Within PBEsol, the Li_In defect in delafossite InAgO2 (1 out of 7) is found to have a substitution energy E_sub of 2.03 eV. Ti substituting for Zr (6-fold site) in Zr10FeSb5 (C2) (1 in 20) was studied in HSE06 (remark: doubtful: it includes the strain energy of another functional's geometry), where its substitution energy E_sub equals 0.04 eV. The P_N defect (site 5 of 8) in In3Sc4YN8 (Pm) (1 out of 16) was studied in GAM (remark: doubtful: it includes the strain energy of another functional's geometry), where its substitution energy E_sub equals 1.59 eV. The Ga_Hg defect in HgIn4SeTe2 (P2/m) (1 out of 4) was studied in r²SCAN, where its substitution energy E_sub equals 0.16 eV. The Na_Li defect in NbSr3LiO6 (R-3c) (1 out of 4) was studied in PBEsol, where its substitution energy E_sub equals 0.54 eV. Sc substituting for Zr (8-fold site) in Zr5NiSb3 (P63/mcm) (1 in 20) was studied in OFR2 (remark: doubtful: it includes the strain energy of another functional's geometry), where its substitution energy E_sub equals -0.03 eV. W substituting for Mo in Mo6GaSi (Pm-3) (1 in 24) was studied in PBEsol, where its substitution energy E_sub equals 0.31 eV. Ni substituting for Pd in Cr3PdN (R-3m) (1 in 7) was studied in PBEsol (remark: doubtful), where its substitution energy E_sub equals 0.06 eV. The Sb_Si defect (site 1 of 2) in AuCaSrSi3 (Fmmm) (1 out of 12) was studied in r2SCAN+SOC, where its substitution energy E_sub equals 0.46 eV. Within SevenNet-0 (machine-learned potential), Hg substituting for Na in NaTlO2 (P63/mmc) (1 in 8) is found to have a substitution energy E_sub of 2.75 eV. Within MACE-MPA-0 (machine-learned potential), V substituting for Mo in MoNiP (Pnma) (1 in 8) is found to have a substitution energy E_sub of -0.50 eV. Within vdW-DF-cx, the P_Se defect (3-fold site) in CuLaSe2 (P2_1/c) (1 out of 16) (remark: doubtful: it includes the strain energy of another functional's geometry) is found to have a substitution energy E_sub of 1.52 eV.